Calculated properties

VMnC (I-4m2)
functional: MACE-MPA-0 (machine-learned potential)
ΔE_f: -0.23 eV atom⁻¹

NaLiGa8 (C2/m)
functional: GGA-PBEsol
ΔE_f: -0.14 eV atom⁻¹

Hf2TiCN2 (P-3m1), neutral N vacancy, 24-atom cell, from the pure elements
functional: GGA-PBE
formation enthalpy: 2.85 eV

chalcopyrite ZnGeP2 (I-42d), (110) surface, 5.8 Å film
functional: LDA
specific surface energy: 1.04 J/m2

K4Li2AsP (Amm2)
functional: r²SCAN
cell volume per atom: 29.4 Å^3/atom

RuCoGeSi(100) (P21), 9.3 Å film
functional: GGA-PBE
density of states N(E) averaged over approximately E_F ± 0.2 eV: 0.597 states/eV per atom
maximum local spin moment: 0.000 μB

Ga3ScAl2N6(10-10) (P31m), 14.5 Å film
functional: GGA-PBE
ionization potential (IP): 5.86 eV

Cd2SeTe (R3m), neutral selenium on the tellurium site, 28-atom cell, from the pure elements
functional: GGA-PBEsol
formation enthalpy: -0.42 eV

Rb2OsBr6(111) (Fm-3m), 11.9 Å film
functional: WC
electron work function: 4.82 eV

LaAu2Sn (Fm-3m)
functional: GGA-PBE
density of states N(E) averaged over approximately E_F ± 0.2 eV: 0.428 states/eV per atom
mean Fermi speed: 8.322 10⁵ m/s

Cd2Sb2O7 (Fd-3m), neutral antimony vacancy, 44-atom cell, from the pure elements
functional: PBEsol+D3(BJ)
remark: doubtful: it includes the strain energy of another functional's geometry
formation enthalpy: 11.52 eV

Pt2GeSi (Pm)
functional: GGA-PBE
density of states N(E) averaged over approximately E_F ± 0.4 eV: 0.272 states/eV per atom

Pd2In3(10-10) (P-3m1), 12.0 Å film
functional: LDA
remark: doubtful: it includes the strain energy of another functional's geometry
specific surface energy: 1.38 J/m2

WMoS2Te2 (P3m1), neutral molybdenum vacancy (next to 3 S and 3 Te), 36-atom cell, from the pure elements
functional: SevenNet-0 (machine-learned potential)
remark: doubtful: it includes the strain energy of another functional's geometry
formation enthalpy: 2.37 eV

AuBiAsCl (R3m), sheet, 3 layers
functional: PBE+D3(BJ)
cleaving energy: 0.57 J/m2

BiAsSe2Te (R3m), atomically thin sheet, 3 layers
functional: HSE06@PBE
remark: doubtful
ionization potential (IP): 5.62 eV

Be3ZnO4 (Amm2)
functional: GGA-PBEsol
unit cell dimension a: 2.779 Å
unit-cell parameter b: 6.719 Å
c-axis length: 7.193 Å
calculated density: 3.867 g/cc
average nearest-neighbor distance: 1.659 Å
mean Zn–neighbor distance (4 nearest neighbors): 1.909 Å

HInO2 (Pmn21), (100) surface, 10.0 Å film
functional: GGA-PBE
vertical distance between the film's topmost and bottommost nuclei: 8.732 Å
shortest interatomic distance: 1.020 Å

Cs2IBr (P4/mmm)
functional: LDA
cell volume per atom: 47.9 Å^3/atom

diamond cubic Si(111) (Fd-3m), 9.4 Å film, hydrogen-capped
functional: LDA
ionization potential (IP): 4.92 eV

BiSeI(010) (Pnma), 8.4 Å film
functional: RPBE
ionization potential (IP): 5.77 eV
lab value: BiSeI (Pnma): ionisation energy = 6.3 eV (approximate; BiOI contamination observed on sample surface)

Y3ScO6 (R3), yttrium-site cadmium (site 3 of 3), 1 in 9
functional: GGA-PBE
computed width of the largest electronic gap close to E_F: 3.908 eV
computed ε(lowest unoccupied) − ε(highest occupied): 0.000 eV

SnGeSi10 (Pm)
functional: optB88-vdW
remark: doubtful: the gap is so narrow that the bands may be inverted
electron effective mass: 0.31 mₑ

SnPtS4 (C2/m), sheet, 2 layers
functional: HSE06@PBE
electron affinity (EA): 4.82 eV

ThCr2Si2-type BaRh2As2(101), 3.8 Å film
functional: LDA
specific surface energy: 1.30 J/m2

AuPTeI (Pmc21)
functional: optB88-vdW
remark: doubtful: the cell and its end members may not have kept one structure
ΔH_mix relative to AuTe2I (Pmma) and AuP2I (Pmma): 10.93 meV/atom

W2MoS3Se3 (Cm), sheet, 1 layer
functional: HSE06@PBE
computed minimum direct band gap: 2.262 eV

Ga2S2Se (Cc), (010) surface, 6.6 Å film
functional: rev-vdW-DF2
electron affinity (EA): 4.09 eV

Si5C(100) (I-4m2), 7.1 Å film, hydrogen-capped
functional: GGA-PBE
ionization potential (IP): 4.09 eV

AlBAs2(11-20) (R3m), 5.6 Å film
functional: PBEsol+D3(BJ)
electron work function: 4.90 eV

InAl3C3 (P-6m2), neutral aluminum on the indium site, 28-atom cell, from the pure elements
functional: LAK
remark: doubtful: it includes the strain energy of another functional's geometry
formation enthalpy: -0.71 eV

D023 ZrAl3 (I4/mmm)
functional: GGA-PBE
unit cell dimension a: 4.013 Å
c-axis length: 17.35 Å
calculated density: 4.092 g/cc
average nearest-neighbor distance: 2.839 Å
shortest interatomic distance: 2.838 Å
lab value: a = 4.01, c = 17.29 Å (ZrAl3 type (D0_23)), density = 4.1 g/cm³ (tetragonal)